| Formula | Case | Theory | Result |
|---|---|---|---|
| second transition state in the aqueous oxidation of the Si-Si bond of Si(OH)3-SiH2F (a cluster model of silicon) by peracetic acid | 3 further explicit waters, etchant at 1 mol/L, multistep oxidation; at this point: Si-O forms, Si-Si breaks and O-O breaks | ωB97M-V/SMD//B3LYP-D4 | Wiberg bond index (WBI) for the Si-Si bond to the departing group 0.71; intrinsic atomic orbital (IAO) charge on the Si center 1.47 e; net atomic charge of the leaving Si from IAO population analysis 0.94 e; Wiberg bond index of the forming Si–O bond 0.24 |
| first intermediate in the aqueous oxidation of the Si-Si bond of Si(OH)2-Si on an edge of a ten-atom cage cut from silicon and capped with H, as on a (100) face (a cluster model of silicon) by H2O2 with F⁻ | 3 further explicit waters, etchant at 1 mol/L, its parts already together, multistep oxidation; at this point: adduct | ωB97M-V/SMD//B3LYP-D4 | Wiberg bond index (WBI) for the Si-Si bond to the departing group 0.74; intrinsic atomic orbital (IAO) charge on the Si center 1.29 e; net atomic charge of the leaving Si from IAO population analysis -0.11 e; Wiberg bond order of the new Si–F bond 0.38 |
| the second transition state in the aqueous oxidation of the Si-Si bond of SiH(OH)-Si on an edge of a ten-atom cage cut from silicon and capped with H, as on a (100) face (a cluster model of silicon) by H2O2 with HF | 3 further explicit waters, etchant at 1 mol/L, its parts already together, multistep oxidation; at this point: Si-O forms, Si-Si breaks, O-O breaks and 3 H transfers | ωB97M-V/SMD//B3LYP-D4 | Wiberg bond index (WBI) for the Si-Si bond to the departing group 0.68; intrinsic atomic orbital (IAO) charge on the Si center 0.88 e; net atomic charge of the leaving Si from IAO population analysis -0.01 e |